crystal	space group	method	result
orthorhombic PdAuBi	#63	r2SCAN meta-GGA	average Bader volume of Pd 18.0 Å³; average Bader volume of Au 20.9 Å³; average Bader volume of Bi 23.1 Å³
Mg2Rh3Ga5	C2/c	r2SCAN meta-GGA	average Bader volume of Mg 6.2 Å³; average Bader volume of Rh 21.6 Å³; average Bader volume of Ga 16.2 Å³
monoclinic Sr₂N₂S	#15	r2SCAN meta-GGA	average Bader volume of Sr 18.3 Å³; average Bader volume of N 16.1 Å³; average Bader volume of S 34.3 Å³
tetragonal ScNbPt₆	#123	r2SCAN meta-GGA	average Bader volume of Sc 9.2 Å³; average Bader volume of Nb 11.5 Å³; average Bader volume of Pt 17.5 Å³
orthorhombic SrRhGe₂	#63	r2SCAN meta-GGA	average Bader volume of Sr 18.6 Å³; average Bader volume of Rh 21.7 Å³; average Bader volume of Ge 22.1 Å³
tetragonal VNi₃Zn₂	#123	r2SCAN meta-GGA	average Bader volume of V 10.1 Å³; average Bader volume of Ni 12.4 Å³; average Bader volume of Zn 11.2 Å³
tetragonal Ag₈Si	#139	r2SCAN meta-GGA	average Bader volume of Ag 17.0 Å³; average Bader volume of Si 16.9 Å³
triclinic C₃₆H₃₆N₂Si₂	#2	r2SCAN+rVV10	average Bader volume of N 13.4 Å³; average Bader volume of H 6.8 Å³; average Bader volume of Si 4.4 Å³; average Bader volume of C 12.2 Å³
monoclinic CeHg₂In₃Cl₆	#12	r2SCAN+U	average Bader volume of Ce 20.3 Å³; average Bader volume of Hg 37.5 Å³; average Bader volume of In 25.8 Å³; average Bader volume of Cl 34.6 Å³
trigonal CaNi₂F₆	#162	r2SCAN+U	average Bader volume of Ca 12.0 Å³; average Bader volume of Ni 8.7 Å³; average Bader volume of F 14.1 Å³
rhombohedral Y₂Ru₂Zn₁₅	#166	r2SCAN meta-GGA	average Bader volume of Y 16.3 Å³; average Bader volume of Ru 18.3 Å³; average Bader volume of Zn 14.8 Å³
Ag2InTe3	Cc	r2SCAN+rVV10	average Bader volume of Ag 24.8 Å³; average Bader volume of In 24.8 Å³; average Bader volume of Te 39.8 Å³
tetragonal Ti₃WMn₂	#123	r2SCAN meta-GGA	average Bader volume of Ti 11.1 Å³; average Bader volume of W 23.1 Å³; average Bader volume of Mn 18.1 Å³
monoclinic Mn₂Co₂Al₇	#12	r2SCAN meta-GGA	average Bader volume of Mn 21.1 Å³; average Bader volume of Co 20.3 Å³; average Bader volume of Al 9.6 Å³
monoclinic TlLaW₂O₈	#12	r2SCAN meta-GGA	average Bader volume of Tl 26.7 Å³; average Bader volume of La 18.1 Å³; average Bader volume of W 9.1 Å³; average Bader volume of O 14.1 Å³
BaAg2SiTe2Se2	C2	r2SCAN+rVV10	average Bader volume of Ag 23.0 Å³; average Bader volume of Ba 28.0 Å³; average Bader volume of Si 11.6 Å³; average Bader volume of Te 38.6 Å³; average Bader volume of Se 33.3 Å³